| Compound | Space group | Case | Theory | Electron affinity [eV] | expt. |
|---|---|---|---|---|---|
| Al2PAs | Pmn21 | (110) surface, 6.8 Å film | PW91 | 3.8 | - |
| Sr2OS | R-3m | (11-20) surface, 7.8 Å film | PBE | 1.9 | - |
| YLu2N3(010) | Immm | t_film = 7.2 Å | HSE06 | 2.4 | - |
| SnHfSe4 | C2/m | two-dimensional crystal, 1 monolayer | HSE06@PBE | 4.9 | - |
| AlLiBr4(100) | Cmmm | t_film = 16.8 Å | PW91 | 5.4 | - |
| ordered NiCl1.5Br0.5 | C2/m | two-dimensional crystal, layer count 2 | LDA | 5.7 | - |
| ordered AlP0.5Sb0.5(11-20) | R3m | t_film = 8.2 Å | PBE | 4.1 | - |
| zinc-blende GaN(110) | - | t_film = 9.6 Å | HSE06@PBE | 4.0 | GaN (P63mc): electron affinity = 4.1 eV (n-type) |